diamond cubic Si (space group Fd-3m), B on Si's site next to Zn on Si's site, charge 0, spin 1/2, about Cs symmetry, nucleus: Si with 4 Si at 2.36 to 2.37 Å, 3.81 Å from the atom with the most spin, mean of 2 alike, the lower in isotropic coupling's size of 2 such by HSE06 (remark: the ground state is unsure; probably depends on the cell's size; the isotropic part lacks core polarization) => isotropic ²⁹Si hyperfine coupling a -6.34 MHz, axial ²⁹Si hyperfine coupling b (A∥ = a + 2b) -3.08 MHz